Simulation summary

inward diffusion of O at the Mo/Si-terminated tetragonal MoSi2(110) surface (the most weakly bound atom of an adsorbed layer of 9.3 O atoms/nm² (5 per cell), with the others left on the surface, from its most stable site on the surface to that up to 2.15 Å deep) was studied in rev-vdW-DF2 + harmonic transition-state theory (remark: not checked against measurements; a whole plane shifted sideways, so it may depend on the slab's size; the highest saddle may be that of a move along the surface; the saddle leads to a state with a displaced host atom; the saddle leads to a state with another adatom moved), where its rate constant at 200 °C expressed as log₁₀(k/s⁻¹) equals 0.1, its rate constant at 300 °C expressed as log₁₀(k/s⁻¹) equals 2.4 and its rate constant at 400 °C expressed as log₁₀(k/s⁻¹) equals 4.0.
The reaction Si-O + HCl → Si-Cl + H-O of one molecule with one Si-O bond in a-SiO_x with x = 1.75 (simulation cell: Si₄₀O₇₀) (one reaction site chosen for its low-lying saddle point, scissile bond 1.65 Å, target Si with a first shell of 3 O and 1 Si, leaving O shared by 2 Si at an angle of 146°) was studied in transition-state theory on r2SCAN+rVV10 (remark: not checked against measurements; the glass is a bond-switching model; may be several orders of magnitude too high; rough, as the saddle's unstable mode wasn't resolved; no tunnelling or back reaction), where its base-10 logarithm of the unimolecular rate constant in s⁻¹ for reaction of the pre-reactive complex at 25 °C equals -9.9 and its log10 of the rate in s⁻¹, normalized per bond, at the equilibrium gas loading for 1 bar and 25 °C equals -9.9.
The reaction Al-N + H2 → Al-H + H-N of one molecule with one Al-N bond in Al₃O₃N in non-crystalline form (one representative site: d(Al–N) = 1.97 Å, attacked Al neighbors 3 O + 2 N, leaving N neighbors 4 Al, ∠Al–N–Al = 88°, 98°, 124° from this bond) was studied in transition-state theory on r2SCAN+rVV10 (remark: not checked against measurements; a learned potential made the glass; other bonds change too; the search is unsure in glasses with a metal; no tunnelling or back reaction), where its base-10 logarithm of the unimolecular rate constant in s⁻¹ for reaction of the pre-reactive complex at 400 °C equals 0.9, its log10 of the rate in s⁻¹, normalized per bond, at the equilibrium gas loading for 1 bar and 400 °C equals -13.7, its base-10 logarithm of the unimolecular rate constant in s⁻¹ for reaction of the pre-reactive complex at 900 °C equals 6.0 and its log10 of the rate in s⁻¹, normalized per bond, at the equilibrium gas loading for 1 bar and 900 °C equals -5.1.
Within RPBE + harmonic transition-state theory on rescaled rev-vdW-DF2 geometries and vibrations, inward diffusion of O at the Ru(10-10) surface (the most weakly bound atom of an adsorbed layer of 10.1 O atoms/nm² (7 per cell), with the others left on the surface, from its most stable site up to 2.15 Å deep to that 2.15 to 4.3 Å deep) (remark: not checked against measurements; the saddle leads to a state with another adatom moved) is found to have a rate constant at 200 °C expressed as log₁₀(k/s⁻¹) of -7.7, a rate constant at 300 °C expressed as log₁₀(k/s⁻¹) of -4.0 and a rate constant at 400 °C expressed as log₁₀(k/s⁻¹) of -1.5.
inward diffusion of Cl at the Si/Ti-terminated C54-TiSi₂(131) surface (axes a < b < c, 1.4 Cl atoms/nm², from its most stable site on the surface to that 2.15 to 4.3 Å deep) was studied in rev-vdW-DF2 + harmonic transition-state theory (remark: not checked against measurements; rough, as the saddle is mainly a motion of other atoms; the saddle leads to a state with a displaced host atom), where its rate constant at 200 °C expressed as log₁₀(k/s⁻¹) equals -56.9, its rate constant at 300 °C expressed as log₁₀(k/s⁻¹) equals -45.0 and its rate constant at 400 °C expressed as log₁₀(k/s⁻¹) equals -36.6.
Within r2SCAN+rVV10 + harmonic transition-state theory on rescaled rev-vdW-DF2 geometries and vibrations, outward C diffusion at Mo(100) (areal density 1.3 C atoms/nm², from the strongest binding site no more than 2.15 Å below the surface to the strongest one on it) (remark: the same calculation in rev-vdW-DF2 missed its lab check) is found to have a rate constant at 200 °C expressed as log₁₀(k/s⁻¹) of -10.6, a rate constant at 300 °C expressed as log₁₀(k/s⁻¹) of -6.5 and a rate constant at 400 °C expressed as log₁₀(k/s⁻¹) of -3.5.
P diffusion from a deeper to a shallower site at Si/Ti-terminated Ti₅Si₃(0001) (2.1 P atoms/nm², from the lowest-energy site at a depth of 2.15–4.3 Å to the lowest-energy site within 2.15 Å below the surface) was studied in RPBE + harmonic transition-state theory on rescaled rev-vdW-DF2 geometries and vibrations (remark: not checked against measurements), where its rate constant at 200 °C expressed as log₁₀(k/s⁻¹) equals -22.8, its rate constant at 300 °C expressed as log₁₀(k/s⁻¹) equals -16.5 and its rate constant at 400 °C expressed as log₁₀(k/s⁻¹) equals -12.1.
Within BEEF-vdW + harmonic transition-state theory on rescaled rev-vdW-DF2 geometries and vibrations, inward diffusion of O at the TiN(100) surface (initial state: most stable surface site, final state: most stable subsurface site down to 2.15 Å, moving atom: the most weakly adsorbed of 4 O per cell (5.6 nm⁻²), others remain adsorbed) (remark: not checked against measurements; metastable, as a structure with a displaced host atom lies lower; a lower route may have been missed) is found to have a rate constant at 200 °C expressed as log₁₀(k/s⁻¹) of -17.0, a rate constant at 300 °C expressed as log₁₀(k/s⁻¹) of -11.9 and a rate constant at 400 °C expressed as log₁₀(k/s⁻¹) of -8.3.